Computed values

According to r2SCAN, the recoil ejection of Cl from the surface of AlN(0001), with NH2 on three in four of the top Al atoms and NH3 on the rest, then modified (NH2 replaced by Cl: 1.0 per nm²) (momentum imparted along the outward normal to Cl lying 0.22 Å below the uppermost atom and held to the surface by 1 Cl-Al bond, 1.00 nm² surface cell at 0 K) has a length of the Cl-Al bond anchoring it to the surface prior to recoil of 2.25 Å, a net Bader charge of the kicked chlorine atom prior to recoil of -0.81 e and an average net atomic charge (Bader) per Al atom bonded to it before the recoil is applied of 2.39 e.